Compound, Symmetry, Functional, Result
Br2CsRe3Se4, P21/c, r2SCAN+rVV10, mean Bader atomic volume of cesium 38.5 Å³; mean Bader atomic volume of rhenium 14.1 Å³; mean Bader atomic volume of selenium 29.9 Å³; mean Bader atomic volume of bromine 37.2 Å³
Cr2Ni9Zn, P4/mmm, DFT (r2SCAN), ρλ along the worst axis 16.9 ×10⁻¹⁶ Ω m²; spin polarization of the current 18 %
NiInTeO6, P42nm, r2SCAN+U, effective hole mass parallel to the ab plane 1.9 m_0; hole effective mass along the c axis 2.3 m_0
In3Mg3NiPd2, P-62m, DFT (r2SCAN), shear modulus 32.9 GPa; modulus of elasticity 87.7 GPa; Poisson ratio 0.33; volumetric mass density 7.06 g/cc; bulk modulus −V(∂P/∂V) 84.1 GPa; universal anisotropy index (5G_V/GR + KV/KR − 6) 0.66
PtRh4Ru4, I4/mmm, DFT (r2SCAN), cell volume per atom 14 Å³/atom
Co3Fe2Ge, P-3m1, DFT (r2SCAN), E_form -0.2 eV atom⁻¹
BiLaO6Sr2, C2/m, DFT (r2SCAN), r2SCAN band gap without spin-orbit coupling 2.43 eV
Ir4GeSi3, Pm, DFT (r2SCAN), wavelength of the dip in R(λ) 660 nm; dip reflectivity R_dip 33 %